According to PBEsol+DMFT, VWGe4 (C2/m) has a highest long-lived on-site d-electron moment in the paramagnetic (PM) phase of 0.261 μB, a largest equal-time local magnetic moment of any d shell of 1.874 μB and a quasiparticle mass enhancement of 1.181.
According to PBEsol+DMFT, SrNiCuSi (R3m, No. 160) has a highest long-lived on-site d-electron moment in the paramagnetic (PM) phase of 0.049 μB, a largest equal-time local magnetic moment of any d shell of 0.918 μB and a quasiparticle mass enhancement of 1.110.